Task: estimate the r2SCAN meta-GGA result for CrMn3Ni2 (No. 38) (remark: doubtful: it includes the strain energy of another functional's geometry).
Answer: formation energy per atom 0.39 eV/atom

Task: estimate the DFT (PBEsol) result for TaNb2Ge2 (No. 127).
Answer: formation energy per atom -0.47 eV/atom

Q: What does DFT (PBEsol) give for La2Zr3Zn2 (No. 160)?
A: The formation energy per atom is -0.08 eV/atom.

Q: What does r2SCAN+SOC give for Sc2Rh4Pt2B (No. 139) (remark: doubtful: it includes the strain energy of another functional's geometry)?
A: The formation energy per atom is -0.93 eV/atom.